DFT results

PBEsol with a finer k-mesh on r2SCAN+rVV10 geometries run on hexagonal wurtzite GaN(0001) slab between the Ta-terminated (111) surfaces of two TaN electrodes shorted together, B1-phase TaN strained in plane to the film's lattice parameters, 8 cation layers in the film, monodomain (remark: the same calculation in r2SCAN+rVV10 missed its lab check; an interface reacted; a band edge is near the Fermi level in r2SCAN+rVV10, so carriers may spill into the film; includes any change in the interface's bonding) finished: change in the electron barrier on polarization switching (pointing away from the electrode minus toward it) = 0.45 eV
r2SCAN run on interstitially incorporated V in amorphous TiN, geometry-optimized from the largest cavities, site average (remark: a learned potential made the glass) finished: Bader charge of V (at rest) = 1.21 e, Bader volume of V (at rest) = 9.9 Å³, magnetic moment of V (at rest) = 0.2 μB, distance from V to its nearest atom (at rest) = 1.90 Å
PW6B95-D3(BJ)//ωB97X-D3(BJ) run on the gas-phase reaction Mo(CO)5 + Si(OH)(CH3)(OSiH3)2 → MoH(OSi(CH3)(OSiH3)2)(CO)5, second reactant: a molecular model of a silanol beside a methyl; surface modeled: a low-k organosilicate (remark: not checked against measurements; the product's new H bridges the metal and a ligand's carbon) finished: reaction enthalpy at 298 K = 17.6 kJ/mol
LAK on r2SCAN geometries run on Sn-doped InAs (F-43m, 6.25% of In sites substituted, 1.1×10²¹ cm⁻³), regular array of uncharged dopant atoms, r2SCAN+rVV10-optimized cell of the undoped host, spin-orbit effects omitted (remark: the same calculation in HSE06 missed its lab check) finished: rise of the absorption edge (undoped host with as many electrons in rigid bands) = 1.425 eV, optical effective mass (undoped host with as many electrons in rigid bands) = 0.270 m_e, unscreened plasma energy (undoped host with as many electrons in rigid bands) = 2.38 eV
r2SCAN+rVV10 run on dicobalt hexacarbonyl tert-butylacetylene adsorbed on bare Ir(111), associative (non-dissociative) adsorption at 0.63 nm⁻² (remark: at best metastable, as a reacted form is lower in r2SCAN+rVV10) finished: deformation energy of the surface = 0.22 eV, deformation energy of the adsorbate = 1.67 eV, interaction energy of the deformed adsorbate and surface = -3.30 eV, nonlocal dispersion term of the adsorption energy = -1.23 eV
r2SCAN+rVV10 run on Hf(NMe2)4 adsorbed on β-Si3N4(0001) with 6.0 OH and 6.0 NH per nm², coverage 0.67 per nm², reacted: HfC8H25N4 (with H from the surface, on O) (remark: not checked against measurements; the surface is metastable, as it has a lower form; other products may be lower) finished: reactive adsorption energy from the gas (negative if exothermic) = -2.04 eV
B2GP-PLYP-D3(BJ)//ωB97X-D3(BJ) run on gas-phase CF3⁺ production via e⁻ + CF3NF2 → CF3⁺ + NF2 + 2e⁻, parent molecule: pentafluoromethylamine (remark: this method's mean absolute error is over its lab check's limit) finished: thermochemical threshold energy at 0 K = 11.60 eV
CCSD(T)//PBE0-D3(BJ) run on gas-phase reaction InCl2(OEt) → InCl(OEt) + Cl (remark: not checked against measurements) finished: bond dissociation enthalpy at 298 K = 359.9 kJ/mol
HSE06 on r2SCAN+rVV10 geometries run on rock-salt GaN co-doped with 8.33 at.% Mg and 8.33 at.% Hf (cation basis), fully relaxed, single Ga40Mg4Hf4N48 SQS (remark: not checked against measurements) finished: highest filled level relative to the wurtzite phase's (aligned at the anions) = 0.13 eV, lowest empty level relative to the wurtzite phase's (aligned at the anions) = -0.54 eV
HSE06 run on Ta_Zr defect in a free-standing 1T-ZrS2 monolayer (remark: a charge is only barely stable; such values missed their lab check) finished: transition level above valence band (0/-1) = 2.02 eV, transition level below conduction band (0/-1) = 0.03 eV, transition level relative to the vacuum level (0/-1) = -5.08 eV, transition level above valence band (-1/-2) = 2.42 eV, transition level below conduction band (-1/-2) = -0.36 eV, transition level relative to the vacuum level (-1/-2) = -4.69 eV
PBEsol run on polar orthorhombic HfO2 containing Si on 6.25% of cation sites and uncompensated V_O on 3.12% of O sites, σ = 0, Hf30Si2O62 SQS (one configuration), homogeneous P reversal through P4_2/nmc (remark: not checked against measurements; the tetragonal structure is distorted) finished: switching barrier = 69.3 meV per formula unit, energy of the reversed state relative to the start, with the dopants left in place = 43.2 meV per formula unit, spontaneous polarization (half the charge switched along c) = 47.2 μC/cm²
ωB97X-D3(BJ) run on gaseous InF3(NHMe2)⁻, doublet, anion of: (dimethylamine)trifluoroindium finished: zero-point energy = 2.710 eV